DFT results

the V_W–Vac_Se defect complex in free-standing monolayer 2H-WSe$_{2}$ was studied in dielectric-dependent range-separated hybrid r²SCAN (remark: a charge is only barely stable; such values missed their lab check), where its (−1/−2) defect level above the top of the valence band equals 2.55 eV, its (−1/−2) defect level below the bottom of the conduction band equals 0.03 eV and its vacuum-referenced (-1/-2) charge transition level equals -3.22 eV.